DFT results

- ordered Ge0.7Si0.3 [R3m]: GGA-PBEsol (remark: doubtful: the gap is so narrow that the bands may be inverted) electron effective mass 0.13 electron masses
- NaBa3VO6 [R-3c]: r2SCAN meta-GGA largest spin moment on one atom 0.000 μB
- ordered Sn0.5Ge0.5O2 [P21/c], +3% biaxial strain in the (001) plane, other dimensions held: rigid-ion Morse (force field) energy relative to the unstrained cell 30.71 meV/atom, mean in-plane stress, positive in tension 14.17 GPa
- TaMoSe4 [P-3m1]: PBE+D3(BJ) density 7.978 g/cm³, mean distance to the nearest neighbour 2.562 Å, lattice constant a 3.354 Å, lattice constant c 25.34 Å, mean distance from the Ta site to its 6 nearest neighbours 2.582 Å